Computed values

| crystal | space group | system | method | remark | result |
|---|---|---|---|---|---|
| magnetite (Fe3O4) | Fd-3m | Pb substituting for Fe (4-fold site), 16.7% Pb | DFT-r2SCAN | - | density of states within about 0.4 eV of the Fermi level 0.538 states/eV per atom; spin polarisation near the Fermi level -76.98 %; net spin moment of the cell 22.8 μB; largest spin moment on one atom 3.917 μB |
| BaSrPtGe | R3m, no. 160 | Ga-for-Ge substitution (GaGe), 1 of 7 replaced | optB88-vdW | - | density of states within about 0.4 eV of the Fermi level 0.798 states/eV per atom |
| Sc3CAs | Cmcm, no. 63 | La-for-Sc substitution (LaSc) (14-fold site), 8.33% La substitution | HSEsol | - | density of states within about 0.4 eV of the Fermi level 0.568 states/eV per atom |
| CeCuAl | P-62m, no. 189 | - | N12 | - | density of states within about 0.4 eV of the Fermi level 2.893 states/eV per atom; spin polarisation near the Fermi level 49.04 %; largest spin moment on one atom 0.692 μB |
| MnHgSe2 | P6_3/mmc, no. 194 | neutral missing Hg atom (VHg), 32-atom simulation cell | r2SCAN+rVV10 | - | density of states within about 0.4 eV of the Fermi level 0.242 states/eV per atom; spin polarisation near the Fermi level 61.66 %; net spin moment of the cell 24.06 μB; largest spin moment on one atom 3.362 μB |
| VRu2Ni | P4/mmm, no. 123 | - | vdW-DF2 | - | density of states within about 0.4 eV of the Fermi level 0.853 states/eV per atom |
| CdIrAlSn | Cmc2_1, no. 36 | - | SOGGA | - | density of states within about 0.4 eV of the Fermi level 0.332 states/eV per atom; energy of mixing from CdIrSn2 and CdIrAl2 in the Cmcm structure -2.737 meV/atom |
| AlB2-type YB2 | P6/mmm, no. 191 | Pt-for-Y substitution (PtY), 1 of 18 replaced | DFT-PBEsol | - | density of states within about 0.4 eV of the Fermi level 0.324 states/eV per atom |
| Mo3Ir | Pm-3n | - | SOGGA | - | density of states within about 0.4 eV of the Fermi level 1.066 states/eV per atom |
| Mg8Rh2Au | C2/m | - | BEEF-vdW | - | density of states within about 0.4 eV of the Fermi level 0.358 states/eV per atom |
| Y3MnAl3Ge2 | P-62m, no. 189 | neutral missing Al atom (VAl), 27-atom simulation cell | DFT-PBEsol | not the ground state | density of states within about 0.4 eV of the Fermi level 0.554 states/eV per atom; spin polarisation near the Fermi level -38.35 %; net spin moment of the cell 6.501 μB; largest spin moment on one atom 2.571 μB |
| Sr2Ti2As2OF2 | I4/mmm, no. 139 | Mn-for-Ti substitution (MnTi), 25% Mn substitution | DFT-PBEsol | - | density of states within about 0.4 eV of the Fermi level 0.342 states/eV per atom; spin polarisation near the Fermi level -5.74 %; net spin moment of the cell 3.028 μB; largest spin moment on one atom 2.756 μB |
| SrGa3Al4 | P4/mmm, no. 123 | Si-for-Al substitution (SiAl), 1 of 16 replaced | DFT-r2SCAN | - | density of states within about 0.4 eV of the Fermi level 0.248 states/eV per atom |
| HfZrC | P3m1, no. 156 | neutral missing C atom (VC), 27-atom simulation cell | DFT-HSE06 | - | density of states within about 0.4 eV of the Fermi level 0.562 states/eV per atom |
| Ti3VAl2C2 | P-3m1 | - | LDA (VWN) | - | density of states within about 0.4 eV of the Fermi level 0.467 states/eV per atom |
| TaIrCoAl | P4mm, no. 99 | neutral Al on the Ta site (AlTa), 32-atom simulation cell | DFT-HSE06 | - | density of states within about 0.4 eV of the Fermi level 0.440 states/eV per atom |
| Sr2Ru3O8 | C2/m, no. 12 | - | AM05 | - | density of states within about 0.4 eV of the Fermi level 0.790 states/eV per atom; spin polarisation near the Fermi level -9.56 %; largest spin moment on one atom 0.826 μB |
| ScIn | P4/mmm | Zr substituting for Sc, 1 in 16 | DFT-r2SCAN | - | density of states within about 0.4 eV of the Fermi level 0.797 states/eV per atom |
| Ca2Cu4Si3P | P4mm, no. 99 | - | DFT-r2SCAN | - | density of states within about 0.4 eV of the Fermi level 0.248 states/eV per atom |
| Hf6CN5 | C2/m, no. 12 | - | DFT (LDA) | - | density of states within about 0.4 eV of the Fermi level 0.266 states/eV per atom |
| Mg5In6Al | Immm, no. 71 | - | BEEF-vdW | - | density of states within about 0.4 eV of the Fermi level 0.411 states/eV per atom |
| La8Ge5Sb | I-4, no. 82 | neutral missing La atom (VLa) (9-fold site), 28-atom simulation cell | DFT-HSE06 | doubtful | density of states within about 0.4 eV of the Fermi level 0.362 states/eV per atom |
| BaPt2Ga2 | I4/mmm, no. 139 | neutral Pt on the Ga site (PtGa), 25-atom simulation cell | rev-vdW-DF2 | - | density of states within about 0.4 eV of the Fermi level 0.522 states/eV per atom |
| Pt3In7 | Im-3m, no. 229 | Bi-for-In substitution (BiIn) (4-fold site), 1 of 28 replaced | DFT-HSE06 | - | density of states within about 0.4 eV of the Fermi level 0.206 states/eV per atom |